Calculated properties

Formula	Symmetry	System	Functional	Remark	Substitution energy E_sub [eV]
Cu6InO8	Fm-3m	Cd substituting for In, 1 in 4	PET-OMat-S (machine-learned potential)	-	2.0
HfFe4Pt	F-43m, no. 216	Ta-for-Hf substitution, substitution level 1/4	DFT-r2SCAN	doubtful	0.7
double perovskite Ba2YSbO6	-	Lu-for-Y substitution, substitution level 1/4	PET-OMat-S+D3(BJ) (machine-learned potential)	-	-0.3
beta-ZrSi	Cmcm, no. 63	Au-for-Si substitution, substitution level 1/12	SevenNet-0 (machine-learned potential)	-	1.0
NiCu5Al2	Fddd, no. 70	Zn-for-Al substitution, substitution level 1/8	DFT-PBEsol	-	0.7
Pd3Ni3GeSi5	P4mm, no. 99	Fe-for-Ni substitution (site 2 of 3), substitution level 1/12	SOGGA	doubtful: it includes the strain energy of another functional's geometry	-0.3
Li3TaSSe3	R3m, no. 160	As-for-Se substitution, substitution level 1/12	r2SCAN+D3(BJ)	-	2.8
ordered NbMoS1.5Se2.5	P3m1, no. 156	Cr-for-Nb substitution (site 2 of 2), substitution level 1/6	TM	doubtful: it includes the strain energy of another functional's geometry	1.2
LaYMn4Si4	P4/mmm, no. 123	Zn-for-Mn substitution, substitution level 1/12	MACE-MPA-0 (machine-learned potential)	-	0.5
Hf4RhAu	P4/mmm, no. 123	Y-for-Hf substitution (13-fold site), substitution level 1/16	DFT-PBEsol	-	0.8
HfSe3	P2_1/m, no. 11	Pt-for-Se substitution (site 1 of 3), substitution level 1/24	DFT-r2SCAN	doubtful: it includes the strain energy of another functional's geometry	1.2
Sr3SiO5	I4/mcm, no. 140	La-for-Sr substitution (10-fold site), substitution level 1/12	SCAN	doubtful: it includes the strain energy of another functional's geometry	1.7
6R-TaS2	-	Lu-for-Ta substitution (site 1 of 2), substitution level 1/8	mBEEF	doubtful: it includes the strain energy of another functional's geometry	-1.6
ScGe	C2/c	Sn substituting for Ge, 1 in 14	WC	doubtful: it includes the strain energy of another functional's geometry	0.7
Ti2RuAu	P4/mmm, no. 123	Zr-for-Ti substitution, substitution level 1/16	DFT-PBEsol	-	0.1
Fe3Al2Si3	P-1	Zr substituting for Al (13-fold site), 1 in 8	DFT-r2SCAN	doubtful	1.3